amorphous form of InGaZnO4, O atom (bonded to 1 In and 2 Ga; 3.10 Å from the defect) at an O vacancy (charge +2; the missing O was bonded to 2 In, 1 Ga and 1 Zn; nearest metals In at 2.3 Å, In at 2.3 Å, Zn at 2.5 Å, Ga at 2.9 Å and Ga at 3.2 Å) by LAK on r²SCAN geometries (remark: such values missed their lab check; a learned potential made the glass) -> C_Q(¹⁷O) 4.03 MHz
the reaction Rh(EtCp)(cod)(g) → Rh(s) + 39/4 C(s) + 21/4 CH4(g), cod: 1,5-cyclooctadiene by rev-vdW-DF2 (remark: this method missed its lab check, putting depositions too far uphill) -> ΔE_rxn (electronic) -5.40 eV, ΔG_rxn (200 °C, each gas at 1 bar) -8.44 eV, ΔG_rxn (300 °C, each gas at 1 bar) -9.00 eV, ΔG_rxn (400 °C, each gas at 1 bar) -9.54 eV
bcc Mo(100) under a thin melt-quenched Ru layer, layer of 30 atoms per nm², mean of 2 samples, 159 Å² surface cell by PBEsol + Boltzmann transport (remark: the same calculation in r2SCAN missed its lab check; a learned potential made the layer; the bare face reconstructs in this cell; so thin a layer can crystallize, which makes the result depend on the cell) -> diffuse scattering fraction 1 - p (0 for specular scattering) 0.862, slope of film resistivity versus inverse thickness per surface, thick-film limit 10.56 μΩ cm nm
Al(CH3) adsorbed on Mo(321), 1.11 nm² cell by RPBE//rev-vdW-DF2 (remark: not checked against measurements) -> ΔEf per adsorbate at 0.9 nm^-2 vs. Al(s), CH4(g), H2(g), mean -0.65 eV, ΔEf per adsorbate at 3.6 nm^-2 vs. Al(s), CH4(g), H2(g), mean -0.65 eV, ΔEf per adsorbate at 4.5 nm^-2 vs. Al(s), CH4(g), H2(g), mean -0.61 eV, ΔEf per adsorbate at 5.4 nm^-2 vs. Al(s), CH4(g), H2(g), mean -0.58 eV, ΔEf per adsorbate at 8.1 nm^-2 vs. Al(s), CH4(g), H2(g), mean -0.41 eV, ΔEf per adsorbate at 9.0 nm^-2 vs. Al(s), CH4(g), H2(g), mean -0.26 eV
gas-phase reaction GaCl2(OSiMe3) → GaCl2 + OSiMe3 by ωB97M-V//PBE0-D3(BJ) (remark: not checked against measurements) -> bond strength as the dissociation enthalpy at T = 298 K 427.4 kJ mol⁻¹, Gibbs free energy of reaction at 298 K and 1 bar 372 kJ mol⁻¹, Gibbs free energy of reaction at 500 K and 1 bar 332 kJ mol⁻¹, Gibbs free energy of reaction at 700 K and 1 bar 292 kJ mol⁻¹
HZO (HfZrO4) (P2_1), silicon atom occupying a hafnium lattice site, an ordered alloy by r²SCAN -> number of unpaired electrons (q = 0) 0.0, number of unpaired electrons (q = -1) 1, number of unpaired electrons (q = -2) 0.0, on-site magnetic moment of Si in the -1 charge state, integrated over the PAW sphere 0.34 μB
aluminum (Al) (Fm-3m), H trapped at a vacancy by r²SCAN (remark: not checked against measurements) -> log₁₀(N_vac/N_host) for a trapped H fraction of 0.5 at T = 100 °C -6.8, log₁₀(N_vac/N_host) for a trapped H fraction of 0.5 at T = 400 °C -3.9, log₁₀(N_vac/N_host) for a trapped H fraction of 0.5 at T = 800 °C -2.6
Zn(iPr-amd)(C2H5) adsorbed on Co(0001), iPr-amd: N,N'-diisopropylacetamidinate by rev-vdW-DF2 -> shortest interfacial Zn–Co bond, adsorbate Zn to surface Co 2.54 Å, shortest interfacial N–Co bond, adsorbate N to surface Co 2.03 Å, internal Zn-C bond length of the adsorbate 2.01 Å, maximum C-C bond length within the adsorbate 1.53 Å, r_max(C–N), adsorbate-internal bonds 1.51 Å, internal Zn-N bond length of the adsorbate 2.10 Å
tantalum nitride (TaN) (P-6m2), WC-type structure, under a constant hydrostatic tension of 2 GPa, in shear on (0001) along [1-100], other stresses relaxed, stress and strain counted from the hydrostatic state by RPBE -> τ_true(γ = 15.1%) 24.1 GPa, τ_true(γ = 16.3%) 23.7 GPa, τ_true(γ = 17.5%) 23.2 GPa
pristine m-HfO2(-111) after substitution of S for 0.8 O/nm², 1.31 nm² cell by HSE06//r²SCAN+rVV10 -> valence-band maximum (VBM) of the upper half-slab on the absolute vacuum scale -7.48 eV, local LUMO energy in the slab's upper half (vacuum level as zero) -2.21 eV
rhodium silicide (RhSi) (Pnma), H trapped at a vacancy of Si, H next to 3 Rh by r²SCAN (remark: rough, from a coarse k-mesh) -> trace of the relaxation volume tensor -3.8 Å3
InP(110) + 16.3 H/nm² (adsorbed on the bare surface), removal of one surface atom as InH3(g), 1.47 nm² cell by r²SCAN+rVV10 (remark: not checked against measurements; a rebuilt layer, which a real surface needn't reach; an upper bound) -> energy cost of removal at the easiest site found, with any ligands abstracted from the surface 3.25 eV
the reaction Ni(Cp)* + H* → Ni* + CpH* on Al/Ni-terminated NiAl(110) by rev-vdW-DF2 (remark: this method puts whole depositions too far uphill) -> reaction energy with each species adsorbed separately 1.64 eV
a single Mo adatom on two layers of pseudomorphic Ru on Ir(111) by transition-state theory on RPBE with r²SCAN+rVV10's prefactor (remark: not checked against measurements; the added element's arrangement is assumed) -> hop frequency per pathway in the easiest direction at 25 °C 2800 s⁻¹, hop frequency per pathway in the easiest direction at 100 °C 180000 s⁻¹, hop frequency per pathway in the easiest direction at 250 °C 2.1e+07 s⁻¹, hop frequency per pathway in the easiest direction at 400 °C 2.9e+08 s⁻¹
CCCHO(a) → CCCO(a) + H(a) on the Rh(211) facet by RPBE//rev-vdW-DF2 -> transition-state energy relative to the adsorbed reactant 0.18 eV
a-Al2O3 (7.2 OH/nm²), reaction OH* + PhSH → SPh* + H2O (PhSH = benzenethiol), 1.11 nm² cell, gas at 10 Pa by transition-state theory on optB88-vdW//r²SCAN+rVV10 (remark: r2SCAN+rVV10 missed its lab check on sticking probabilities; a lower path may exist; one patch of a glass that a learned potential made; the slab has a lower form) -> log₁₀ of the net reaction rate per surface site (s⁻¹) at 150 °C, side reactions ignored 0.1, log₁₀ of the net reaction rate per surface site (s⁻¹) at 250 °C, side reactions ignored -0.3, log₁₀ of the net reaction rate per surface site (s⁻¹) at 350 °C, side reactions ignored -0.6, log₁₀ of the net reaction rate per surface site (s⁻¹) at 450 °C, side reactions ignored -0.8
c-Ge (Fd-3m) at a substitutional Ga doping level of 2.0×10²⁰ cm⁻³ (atomic fraction 0.463%), periodic array of neutral dopants, at the undoped r2SCAN lattice, no spin-orbit coupling, conduction band edge taken at L by LAK on r²SCAN geometries (remark: not checked against measurements) -> carrier group velocity at the Fermi surface divided by that of the pristine host band, corrected for the array's zone folding 1, spectral weight of the unfolded band at the Fermi surface 97 %, Ga contribution to the band at the Fermi level 1.1 %, site-projected band weight at the Fermi surface (replaced atom, before doping) 0.5 %
H/Si(100)-(2×1) at one H per dimer atom, reaction Si2H6 → SiH2(SiH3)* + H* (opening one of the surface's Si-Si bonds), 1.18 nm² cell, gas at 10 Pa by transition-state theory on r²SCAN+rVV10 (remark: this method missed its lab check on sticking probabilities; with estimated vibrations) -> lg(A/s⁻¹) for the forward reaction of the adsorbed reactant, T = 250 °C 12.9, log10 of the forward rate constant from the adsorbed state (s⁻¹) at 250 °C -8.9
Cu65O35 with an amorphous structure, melt-quenched by r²SCAN on PBEsol geometries (remark: a learned potential made the glass) -> approximate Cu contribution to the projected density of states at the Fermi level 79 %, approximate O contribution to the projected density of states at the Fermi level 21 %
La,Y-codoped polar orthorhombic (Pca2_1) HfO2 with La on 6.25% and Y on 6.25% of the cation sites and compensating vacancies on 3.12% of the O sites, stress-free, one quasi-random Hf28La2Y2O62 cell by r²SCAN (remark: not checked against measurements) -> mean electronic dielectric constant 4.60
cubic boron arsenide (F-43m), titanium atom occupying a boron lattice site, neutral, 1 unpaired electron, Ti relaxed off the site, like an interstitial beside a vacancy, 1e20 defects/cm³ by HSE06 (partly with r²SCAN force constants) + T-matrix and Boltzmann transport (remark: the same calculation in r2SCAN missed its lab check; leaves out scattering by the defect's spin or reorientation; rough, as its electronic state depends on the k-points) -> average phonon-defect scattering rate at 1.5 THz due to force-constant changes only 2.5 ns⁻¹, average phonon-defect scattering rate at 2 THz due to force-constant changes only 16 ns⁻¹, average phonon-defect scattering rate at 3 THz due to force-constant changes only 190 ns⁻¹, average phonon-defect scattering rate at 4 THz due to force-constant changes only 140 ns⁻¹, average phonon-defect scattering rate at 6 THz due to force-constant changes only 150 ns⁻¹, average phonon-defect scattering rate at 8 THz due to force-constant changes only 130 ns⁻¹
zinc-blende GaAs (F-43m), Ti on Ga's site by HSE -> nearest-neighbour Ti–As distance, charge state +1 2.46 Å, Ti off-site displacement, q = +1 0.11 Å, nearest-neighbour Ti–As distance, charge state 0 2.50 Å, Ti off-site displacement, q = 0 0.10 Å, nearest-neighbour Ti–As distance, charge state -1 2.50 Å, Ti off-site displacement, q = -1 0.03 Å
the reaction Mo(NH)(CO)3* → Mo(CO)3* + NH* on Mo/N-terminated β-Mo2N(001) by r²SCAN+rVV10//rev-vdW-DF2 (remark: the same calculation in rev-vdW-DF2 missed its lab check) -> transition-state energy relative to the adsorbed reactant 0.69 eV
surface dissociation step Ti(NH2)I2* + * → Ti(NH2)I* + I* on N/Ti-terminated TiN(100) by rev-vdW-DF2 (remark: this method puts whole depositions too far uphill) -> reaction energy with each species adsorbed separately 0.58 eV
NiSi (Pnma), N trapped at a vacancy of Si, N next to 2 Si and 2 Ni, one Ni atom moved from its own site to a site of Si by r²SCAN -> N Bader charge -1.90 e, V_Bader(N) 11.5 Å3
acid hydrolysis of the Si–N bond in the silicon nitride cluster model Si(OH)3-NH2 by H3O⁺ in aqueous solution, 6 further explicit waters, etchant at 1 mol/L, associative path by ωB97M-V/C-PCM//B3LYP-D4 (remark: this method missed its lab check; the change with temperature is unreliable; ωB97M-V's Si-N barriers are far below those from measured etch rates) -> log₁₀(k_TST/s⁻¹) per bond (80 °C, [etchant] = 1 M) 9.1, log₁₀(k_TST/s⁻¹) per bond (160 °C, [etchant] = 1 M) 8.8
rhombohedral Sb2Te3 (R-3m), interstitial H, in the growth that favours it most, with chemical potentials relative to the elements of -0.71 eV for H by r²SCAN+rVV10 with HSE06 band edges (remark: an unsure finite-size correction; a lower state may be missing; not checked against measurements) -> formation energy in the +1 charge state with the Fermi level at the valence band maximum 1.49 eV, formation energy in the -1 charge state with the Fermi level at the valence band maximum 1.76 eV, defect formation enthalpy with the Fermi energy at midgap 1.54 eV
gas-phase dissociation SiCl2(OMe2) → SiCl(OMe2) + Cl by ωB97M-V//ωB97X-D3(BJ) (remark: not checked against measurements) -> bond dissociation energy (BDE) at 0 K 4.54 eV
freestanding 2H-WTe2 monolayer with one Te vacancy by r²SCAN+rVV10 (remark: not checked against measurements) -> E_form of the neutral state, Te-rich limit (μ_Te = bulk Te) 2.50 eV
β-Si3N4(0001) surface with 6.0 NH2 and 6.0 NH groups per nm², Si atom (in C4H12NSi; bonded to N and 2 C, and to N of the surface) of the adsorbed product of the step N-H* + SiMe2(NMe2)2 → N-SiMe2(NMe2)* + HNMe2, coverage 0.67 per nm² by HSE06 ΔSCF on r²SCAN+rVV10 geometries (remark: its lab check passed, but had no case like this; the product may have lower forms) -> Si 2p3/2 binding energy (referenced to the vacuum level of the adsorbate-free surface, calibrated to one measured line) 104.88 eV, ΔBE(Si 2p3/2) vs. the substrate peak 0.20 eV
zinc-blende SiGe (F-43m), Pt on Si's site, an ordered alloy, net spin 1 μB at charge -1 and 0 μB at charge -2 by HSE (remark: the same atoms are lower as another defect; the spin is unsure; such values missed their lab check) -> E_rel (q = -1, from the q = -2 geometry) 0.17 eV, Huang–Rhys factor S for relaxation in charge state -1 from the geometry of charge state -2 15, accepting-mode phonon energy ħΩ for charge state -1, along the -1/-2 configuration coordinate 11 meV, E_rel (q = -2, from the q = -1 geometry) 0.12 eV, Huang–Rhys factor S for relaxation in charge state -2 from the geometry of charge state -1 13, accepting-mode phonon energy ħΩ for charge state -2, along the -1/-2 configuration coordinate 9 meV
short-circuited Pt(001)/PbTiO3(001)/Pt(001) capacitor with a tetragonal P4mm film, 17 cation planes thick, ending in TiO2, fcc Pt strained to fit the film, abrupt single-domain model, with Sn in place of all the outermost cations at its top interface, polarized away from the top interface, at the interface that the polarization points toward by r²SCAN+rVV10 (remark: not checked against measurements) -> interfacial Ti–Pt contact density (Ti in the film, Pt in the electrode) 26.6 per nm², minimum d(Ti–Pt) across the interface (film Ti, electrode Pt) 2.84 Å, average length of interfacial contacts between Ti atoms of the film and Pt atoms of the electrode 2.84 Å